DFT results

Formula, Symmetry, Case, Method, Density of states within about 0.2 eV of the Fermi energy [states/eV per atom]
Cu2Ag3, Immm, on the lattice of Au2Ag3, LDA, 0.279